First-principles data

| Compound | Symmetry | System | Theory | Remark | Result |
|---|---|---|---|---|---|
| monoclinic ordered In0.75Al0.25N | Cm | - | r2SCAN | - | magnetic moment per atom 0.00 Bohr magnetons per atom |
| tetragonal ZrP2Se6 | P42/m | start: r²SCAN | derived from DFT (r²SCAN) | - | energy gap Eg of the r²SCAN calculation used as input to G₀W₀ 1.28 eV |
| monoclinic Ca2NdNbO6 | P21 | - | derived from HSE06 under pressure (with r²SCAN's cells and pressures) | 4f levels left out | decrease in the difference between the HSE06 minimum direct and fundamental gaps for a 1% volume expansion 2.3 meV |
| monoclinic NdCI | C2/m | - | vdW-DF-cx | 4f moments left out | magnetic moment per atom 0.00 Bohr magnetons per atom |
| orthorhombic BiInTe (101) surface | Pnma | - | r²SCAN+rVV10 | - | surface formation energy 0.51 J/m^2 |
| Mn4As3 | C2/m | (312) surface | r2SCAN | - | surface formation energy 0.78 J/m^2 |
| maldonite (Au2Bi) | - | (331)-oriented surface | r²SCAN+D4 | - | surface formation energy 0.94 J/m^2 |
| tetragonal SrNiSi3 | I4mm | - | r2SCAN | - | magnetic moment per atom 0.00 Bohr magnetons per atom |